First-principles data

reaction Co(tmeda)* → Co* + tmeda* on Co/Si-terminated CoSi2(110), tmeda: tetramethylethylenediamine by harmonic transition-state theory on RPBE//rev-vdW-DF2 (remark: the saddle is mainly another motion than the bond's breaking) → log10 of the forward rate constant in s⁻¹ at 200 °C 7.5, log10 of the forward rate constant in s⁻¹ at 300 °C 8.4, log10 of the forward rate constant in s⁻¹ at 400 °C 9.1, lg(k_rev/s⁻¹) at 300 °C, site-normalised, unit coverages 2.6
the reaction H2O2* → 2 OH* on Ir(111) precovered with 1.9 (EtCp) per nm², 1.61 nm² cell by harmonic transition-state theory on rev-vdW-DF2 (remark: this method missed its lab check on clean surfaces' barriers) → log10 of the forward rate constant in s⁻¹ at 200 °C 12.7, log10 of the forward rate constant in s⁻¹ at 300 °C 12.7, log10 of the forward rate constant in s⁻¹ at 400 °C 12.8, lg(k_rev/s⁻¹) at 300 °C, site-normalised, unit coverages -9.0
dissociation of adsorbed HF into adsorbed F and H on Si-terminated ZrSi2(021), lattice axes ordered c < a < b by harmonic transition-state theory on RPBE//rev-vdW-DF2 → log10 of the forward rate constant in s⁻¹ at 200 °C 12.9, log10 of the forward rate constant in s⁻¹ at 300 °C 12.9, log10 of the forward rate constant in s⁻¹ at 400 °C 12.8, lg(k_rev/s⁻¹) at 300 °C, site-normalised, unit coverages 0.3, log10 of the reactive uptake coefficient per gas-surface collision at T = 300 °C -1.0
the reaction CH3CH2CH2* → CH3CH2CH* + H* on Mo/Si-terminated tetragonal MoSi2(110) by harmonic transition-state theory on rev-vdW-DF2 (remark: this method missed its lab check on barriers) → log10 of the forward rate constant in s⁻¹ at 200 °C 8.4, log10 of the forward rate constant in s⁻¹ at 300 °C 9.2, log10 of the forward rate constant in s⁻¹ at 400 °C 9.9, lg(k_rev/s⁻¹) at 300 °C, site-normalised, unit coverages 6.8
elementary step *SiI3CH3 → *SiI2CH3 + *I on the Si/Ti-terminated (131) facet of TiSi2 (C54 structure, a < b < c) by harmonic transition-state theory on optB88-vdW//rev-vdW-DF2 (remark: the same calculation in rev-vdW-DF2 missed its lab check on barriers; an adsorbate has partly split; it probably has a faster way to split; further bonds break past the saddle) → log10 of the forward rate constant in s⁻¹ at 200 °C 12.3, log10 of the forward rate constant in s⁻¹ at 300 °C 12.3, log10 of the forward rate constant in s⁻¹ at 400 °C 12.3
reaction Ru(cyclo[C(CH2CH2)CHCHCHCH])(EtCp)* → Ru(EtCp)* + cyclo[C(CH2CH2)CHCHCHCH]* on Al/Ru-terminated RuAl(110) by harmonic transition-state theory on r2SCAN+rVV10//rev-vdW-DF2 (remark: the same calculation in rev-vdW-DF2 missed its lab check on barriers; an adsorbate's ring lies on the surface, and has nearly left its metal; the slab's lower magnetic state isn't used) → log10 of the forward rate constant in s⁻¹ at 200 °C 5.9, log10 of the forward rate constant in s⁻¹ at 300 °C 7.3, log10 of the forward rate constant in s⁻¹ at 400 °C 8.2
CH2C(O)CHC(CH2)O* + O* → CH2C(O)CHC(CH)O* + OH* on Rh(100) by harmonic transition-state theory on rev-vdW-DF2 (remark: this method missed its lab check on barriers) → base-10 logarithm of the per-site forward rate constant in s⁻¹ at 200 °C and unit coverages 0.6, base-10 logarithm of the per-site forward rate constant in s⁻¹ at 300 °C and unit coverages 2.7, base-10 logarithm of the per-site forward rate constant in s⁻¹ at 400 °C and unit coverages 4.2, lg(k_rev/s⁻¹) at 300 °C, site-normalised, unit coverages 4.5
reaction Sc(MeCp)3* → Sc(MeCp)2* + (MeCp)* on Al/Sc-terminated Al3Sc(111) precovered with 15.3 Al per nm², 2.03 nm² cell by harmonic transition-state theory on rev-vdW-DF2 (remark: this method missed its lab check on clean surfaces' barriers; the surface itself rearranges; the barrier may be too high, as the path starts above the reactants' lowest state; only an estimate, as no saddle converged; may be too fast, as any rise to the separated fragments isn't counted) → log10 of the forward rate constant in s⁻¹ at 200 °C 1.0, log10 of the forward rate constant in s⁻¹ at 300 °C 3.1, log10 of the forward rate constant in s⁻¹ at 400 °C 4.6
Al(N(CH3)2)2Cl* → Al(N(CH3)2)2* + Cl* on the Al-terminated NiAl(100) surface by harmonic transition-state theory on RPBE//rev-vdW-DF2 → log10 of the forward rate constant in s⁻¹ at 200 °C 9.9, log10 of the forward rate constant in s⁻¹ at 300 °C 10.7, log10 of the forward rate constant in s⁻¹ at 400 °C 11.3, lg(k_rev/s⁻¹) at 300 °C, site-normalised, unit coverages 11.3, log10 of the reactive uptake coefficient per gas-surface collision at T = 300 °C 0.0
the reaction CH3NH2* → CH3* + NH2* on Al-terminated Ni2Al3(10-11) by harmonic transition-state theory on rev-vdW-DF2 (remark: this method missed its lab check on barriers) → log10 of the forward rate constant in s⁻¹ at 200 °C -2.4, log10 of the forward rate constant in s⁻¹ at 300 °C 0.5, log10 of the forward rate constant in s⁻¹ at 400 °C 2.6, lg(k_rev/s⁻¹) at 300 °C, site-normalised, unit coverages -14.2, log10 of the reactive uptake coefficient per gas-surface collision at T = 300 °C -5.2
reaction Ru(Me-amd)2(CO)2* → Ru(CH3NC(CH3)NCH2)(Me-amd)(CO)2* + H* on Ru(0001) precovered with 1.3 Me-amd per nm², 1.59 nm² cell, Me-amd: N,N'-dimethylacetamidinate by harmonic transition-state theory on RPBE//rev-vdW-DF2 (remark: the search may have missed a lower arrangement of the layer; may be too fast, as any rise to the separated fragments isn't counted) → log10 of the forward rate constant in s⁻¹ at 200 °C 9.0, log10 of the forward rate constant in s⁻¹ at 300 °C 9.7, log10 of the forward rate constant in s⁻¹ at 400 °C 10.2, decadic logarithm of the reactive sticking coefficient at 300 °C in the absence of blocking by the layer -15.1
elementary step WCl5* → WCl4* + Cl* on the Si termination of tetragonal WSi2(112) at 5.6 nm⁻² I precoverage, 1.24 nm² cell by harmonic transition-state theory on RPBE//rev-vdW-DF2 (remark: the surface itself rearranges; the layer rearranges into a higher form than its reference, and a lower one may exist; the layer has a lower arrangement that the search missed; may include a further rebuilding of the surface; may be too fast, as any rise to the separated fragments isn't counted; the reactant is unbound in this method, so this means little) → log10 of the forward rate constant in s⁻¹ at 200 °C 13.0, log10 of the forward rate constant in s⁻¹ at 300 °C 13.1, log10 of the forward rate constant in s⁻¹ at 400 °C 13.1
the reaction Ti(N(CH3)2)2Cl2* → Ti(N(CH3)2)2Cl* + Cl* on Al-terminated Al3Ti(110) precovered with 5.0 C2H5 per nm², 1.4 nm² cell by harmonic transition-state theory on r2SCAN+rVV10//rev-vdW-DF2 (remark: the same calculation in rev-vdW-DF2 missed its lab check on clean surfaces' barriers; only an estimate, as no saddle converged; may be too fast, as any rise to the separated fragments isn't counted) → log10 of the forward rate constant in s⁻¹ at 200 °C 3.4, log10 of the forward rate constant in s⁻¹ at 300 °C 4.7, log10 of the forward rate constant in s⁻¹ at 400 °C 5.7, decadic logarithm of the reactive sticking coefficient at 300 °C in the absence of blocking by the layer -8.9
CO2* → CO* + O* on Si/Ti-terminated Ti5Si3(0001) by harmonic transition-state theory on r2SCAN+rVV10//rev-vdW-DF2 (remark: the same calculation in rev-vdW-DF2 missed its lab check on barriers; run without spin, with rev-vdW-DF2's change with spin added; the program warned about an electronic state; the saddle is mainly another motion than the bond's breaking) → log10 of the forward rate constant in s⁻¹ at 200 °C 7.2, log10 of the forward rate constant in s⁻¹ at 300 °C 8.1, log10 of the forward rate constant in s⁻¹ at 400 °C 8.8, log10 of the reactive uptake coefficient per gas-surface collision at T = 300 °C 0.0
reaction Si2H6* → 2 SiH3* on Ni-terminated δ-Ni2Si(100) (axes b < a < c) precovered with 5.7 Cl per nm², 1.05 nm² cell by harmonic transition-state theory on RPBE//rev-vdW-DF2 (remark: the layer rearranges into a higher form than its reference, and a lower one may exist; it may split as it lands; a lower path, on which other bonds change too, may exist) → log10 of the forward rate constant in s⁻¹ at 200 °C -3.1, log10 of the forward rate constant in s⁻¹ at 300 °C -0.4, log10 of the forward rate constant in s⁻¹ at 400 °C 1.4
*CH2CHCO → *CHCHCO + *H over Ni(111) by harmonic transition-state theory on rev-vdW-DF2 (remark: this method missed its lab check on barriers) → log10 of the forward rate constant in s⁻¹ at 200 °C 9.5, log10 of the forward rate constant in s⁻¹ at 300 °C 10.2, log10 of the forward rate constant in s⁻¹ at 400 °C 10.6, lg(k_rev/s⁻¹) at 300 °C, site-normalised, unit coverages 7.9
decomposition CH2C(CH)N* → CH2CN* + CH* on CuAl(001) in its η2 phase (Al/Cu-terminated, axes b < c < a) by harmonic transition-state theory on RPBE//rev-vdW-DF2 (remark: the surface itself rearranges) → log10 of the forward rate constant in s⁻¹ at 200 °C -0.5, log10 of the forward rate constant in s⁻¹ at 300 °C 2.1, log10 of the forward rate constant in s⁻¹ at 400 °C 3.8
reaction PtF6* → PtF5* + F* on Si-terminated PtSi(011) (axes b < a < c) precovered with 3.8 CH3 per nm², 1.58 nm² cell by harmonic transition-state theory on rev-vdW-DF2 (remark: this method missed its lab check on clean surfaces' barriers; an adsorbed state may be short-lived; it may split as it lands; no saddle, as the path falls straight to the products; may be too fast, as any rise to the separated fragments isn't counted; further bonds break past the saddle) → log10 of the forward rate constant in s⁻¹ at 200 °C 13.0, log10 of the forward rate constant in s⁻¹ at 300 °C 13.1, log10 of the forward rate constant in s⁻¹ at 400 °C 13.1
surface reaction SiH3Cl_ad → SiH2Cl_ad + H_ad on Si-terminated TaSi2(10-12) in the presence of 7.9 coadsorbed Br per nm², 1.53 nm² cell by harmonic transition-state theory on rev-vdW-DF2 (remark: this method missed its lab check on clean surfaces' barriers; the surface itself rearranges; an adsorbed state may be short-lived; the layer has a lower arrangement that the search missed; may include a further rebuilding of the surface) → log10 of the forward rate constant in s⁻¹ at 200 °C -0.7, log10 of the forward rate constant in s⁻¹ at 300 °C 1.2, log10 of the forward rate constant in s⁻¹ at 400 °C 2.6
reaction Ni(acac)2* → Ni(acac)* + acac* on Ni/Si-terminated NiSi(111) precovered with 2.6 H per nm², 1.54 nm² cell, acac: acetylacetonate by harmonic transition-state theory on rev-vdW-DF2 (remark: this method missed its lab check on clean surfaces' barriers; the layer rearranges into a higher form than its reference, and a lower one may exist; the path may rise further; only an estimate, as no saddle converged; may be too fast, as any rise to the separated fragments isn't counted; DFT didn't follow the whole path) → log10 of the forward rate constant in s⁻¹ at 200 °C 4.0, log10 of the forward rate constant in s⁻¹ at 300 °C 5.3, log10 of the forward rate constant in s⁻¹ at 400 °C 6.2, decadic logarithm of the reactive sticking coefficient at 300 °C in the absence of blocking by the layer 0.0
the reaction MoCp2Cl2* → MoCpCl2* + (Cp)* on Mo(110) precovered with 9.1 CO per nm², 1.75 nm² cell by harmonic transition-state theory on rev-vdW-DF2 (remark: this method missed its lab check on clean surfaces' barriers; an adsorbed state may be short-lived; the barrier may be far too high, as the path may not begin at the reactant's lowest pose; no saddle, and the path may rise further; may be too fast, as any rise to the separated fragments isn't counted) → log10 of the forward rate constant in s⁻¹ at 200 °C 2.4, log10 of the forward rate constant in s⁻¹ at 300 °C 4.5, log10 of the forward rate constant in s⁻¹ at 400 °C 6.0
CCHCHCHCCHCHC* + O* → CCHCHCCCHCHC* + OH* on Pt(111) by harmonic transition-state theory on RPBE//rev-vdW-DF2 → base-10 logarithm of the per-site forward rate constant in s⁻¹ at 200 °C and unit coverages 5.7, base-10 logarithm of the per-site forward rate constant in s⁻¹ at 300 °C and unit coverages 7.0, base-10 logarithm of the per-site forward rate constant in s⁻¹ at 400 °C and unit coverages 7.9, lg(k_rev/s⁻¹) at 300 °C, site-normalised, unit coverages 3.3
SiH4* → SiH3* + H* on NbSi2(10-12), Si-terminated, 3.9 N(CH3)2 nm⁻² precoverage, 1.53 nm² cell by harmonic transition-state theory on r2SCAN+rVV10//rev-vdW-DF2 (remark: the same calculation in rev-vdW-DF2 missed its lab check on clean surfaces' barriers; the layer rearranges into a higher form than its reference, and a lower one may exist; it may split as it lands) → log10 of the forward rate constant in s⁻¹ at 200 °C 13.0, log10 of the forward rate constant in s⁻¹ at 300 °C 13.1, log10 of the forward rate constant in s⁻¹ at 400 °C 13.1
chlorine transfer from adsorbed SiCl2 to the Si-terminated HfSi(210) surface (b < c < a setting) to form adsorbed SiCl by harmonic transition-state theory on RPBE//rev-vdW-DF2 → log10 of the forward rate constant in s⁻¹ at 200 °C 11.7, log10 of the forward rate constant in s⁻¹ at 300 °C 11.9, log10 of the forward rate constant in s⁻¹ at 400 °C 12.0, lg(k_rev/s⁻¹) at 300 °C, site-normalised, unit coverages 8.1, log10 of the reactive uptake coefficient per gas-surface collision at T = 300 °C 0.0